First-principles data

Q: What does r2SCAN+D4 give for I2O5 [C2]?
A: The magnetic moment is 0.00 μB/atom.

Q: What does r2SCAN give for Mn2RuRh3Ge2 [P4/nmm]?
A: The magnetic moment is 1.14 μB/atom.